Within r2SCAN+rVV10, GeCl4 adsorbed on amorphous SiO2 with 4.1 OH/nm² (1.45 nm² cell) (remark: one patch of a glass that a learned potential made; the reference surface relaxed to a lower form; the slab has a lower form) is found to have a μ_cell(after adsorption) − μ_cell(before adsorption), positive for the positive end outward of -0.09 e Å, a ΔZPE for adsorption of 0.02 eV and an entropy change on adsorption (harmonic approximation, 250 °C, 1 bar) of -152 J/(mol K).